Simulation summary

amorphous In-Ga-Zn oxide (In:Ga:Zn = 1:3:2), Ga atom (neighbours O at 1.83, 1.85 and 1.92 Å; H at 1.57 Å; nearest metal Ga at 2.88 Å; 1.57 Å from the defect) at an O vacancy holding one H (charge -1; as H on metal; the missing O was bonded to 1 In and 3 Ga; nearest metals Ga at 1.8 Å, Ga at 2.2 Å, In at 2.2 Å, Ga at 2.4 Å and Ga at 3.0 Å) / LAK on r2SCAN geometries (remark: such values missed their lab check; a learned potential made the glass; metals trap two of the electrons, and in HSE06 such forms are almost never as stable as charge +1; includes a lasting rearrangement of the glass) / quadrupole coupling C_Q of ⁷¹Ga: 20.6 MHz / field-gradient asymmetry η: 0.46
am-InGaZnO₄, Ga atom (bonded to 5 O; 3.54 Å from the defect) at an O vacancy holding one H (charge -1; as H on metal; the missing O was bonded to 2 In, 1 Ga and 1 Zn; nearest metals In at 2.1 Å, Ga at 2.1 Å, Zn at 2.2 Å, In at 2.3 Å and Zn at 3.3 Å) / r²SCAN (remark: such values missed their lab check; a learned potential made the glass; it may ionize in a larger cell; metals trap two of the electrons, and in HSE06 such forms are almost never as stable as charge +1) / quadrupole coupling C_Q of ⁷¹Ga: -14.4 MHz / field-gradient asymmetry η: 0.80
amorphous Ga2O3, Ga atom (bonded to 5 O; 3.92 Å from the defect) at an O vacancy (charge 0; the missing O was bonded to 4 Ga; nearest metals Ga at 1.5 Å, Ga at 1.8 Å, Ga at 2.3 Å, Ga at 2.3 Å and Ga at 3.4 Å) / LAK on r2SCAN geometries (remark: such values missed their lab check; a learned potential made the glass) / quadrupole coupling C_Q of ⁷¹Ga: 17.2 MHz